alpha-gallium nitride, As replacing Ga, energetically preferred configuration in each charge state by HSE (remark: not checked against measurements) → formation enthalpy change ΔH_f of the defect (q = +2, E_F = E_VBM) at -1.5% hydrostatic volumetric strain 3 meV, formation enthalpy change ΔH_f of the defect (q = +2, E_F = E_VBM) at +1.5% hydrostatic volumetric strain -4 meV, ΔE_form (-2% biaxial strain, (001) plane, q = +2, E_F at VBM) 140 meV, ΔE_form (+2% biaxial strain, (001) plane, q = +2, E_F at VBM) 142 meV, strain-induced shift in formation energy for charge state q = +2 with E_F at the valence band maximum, uniaxial stress along [100], ε = -1% 97 meV, strain-induced shift in formation energy for charge state q = +2 with E_F at the valence band maximum, uniaxial stress along [100], ε = +1% 50 meV
c-silicon, substitutional S dopant, energetically preferred configuration in each charge state by HSE → formation enthalpy change ΔH_f of the defect (q = +1, E_F = E_VBM) at -1.5% hydrostatic volumetric strain -4 meV, formation enthalpy change ΔH_f of the defect (q = +1, E_F = E_VBM) at +1.5% hydrostatic volumetric strain 0 meV, ΔE_form (-2% biaxial strain, (001) plane, q = +1, E_F at VBM) 54 meV, ΔE_form (+2% biaxial strain, (001) plane, q = +1, E_F at VBM) 137 meV, strain-induced shift in formation energy for charge state q = +1 with E_F at the valence band maximum, uniaxial stress along [110], ε = -1% 64 meV, strain-induced shift in formation energy for charge state q = +1 with E_F at the valence band maximum, uniaxial stress along [110], ε = +1% 28 meV
HfO2 (space group Pca21), C on O's site next to Ti on Hf's site, in its lowest form at each charge by HSE (remark: not checked against measurements) → formation enthalpy change ΔH_f of the defect (q = -2, E_F = E_VBM) at -1.5% hydrostatic volumetric strain 88 meV, formation enthalpy change ΔH_f of the defect (q = -2, E_F = E_VBM) at +1.5% hydrostatic volumetric strain -97 meV, ΔE_form (-2% biaxial strain, (001) plane, q = -2, E_F at VBM) 14 meV, ΔE_form (+2% biaxial strain, (001) plane, q = -2, E_F at VBM) -164 meV, strain-induced shift in formation energy for charge state q = -2 with E_F at the valence band maximum, uniaxial stress along [100], ε = -1% -16 meV, strain-induced shift in formation energy for charge state q = -2 with E_F at the valence band maximum, uniaxial stress along [100], ε = +1% 2 meV
cubic indium phosphide (space group No. 216), native P interstitial, energetically preferred configuration in each charge state by HSE → formation enthalpy change ΔH_f of the defect (q = -1, E_F = E_VBM) at -1.5% hydrostatic volumetric strain 150 meV, formation energy relative to the unstrained crystal at -2% biaxial strain in the (001) plane, most stable orientation, defect charge -1, Fermi energy at the valence band edge -67 meV, formation energy relative to the unstrained crystal at +2% biaxial strain in the (001) plane, most stable orientation, defect charge -1, Fermi energy at the valence band edge -463 meV, formation energy at -1% strain under [110] uniaxial stress relative to the unstrained crystal, charge state -1, energetically most favourable orientation, Fermi level at the valence band maximum -46 meV, formation energy at +1% strain under [110] uniaxial stress relative to the unstrained crystal, charge state -1, energetically most favourable orientation, Fermi level at the valence band maximum -114 meV